Calculated properties

r²SCAN predicts that NiCoCr4S8 (No. 216) has an effective mass of electrons of 3.10 m_0. r²SCAN+U gives CrSbO5 (No. 15) an effective mass of electrons of 4.30 m_0. r²SCAN predicts that AgCd3Zr3F20 (No. 176) has an effective mass of electrons of 1.10 m_0. r²SCAN+rVV10 gives Rb2Pd3Se4 (No. 69) an effective mass of electrons of 0.76 m_0.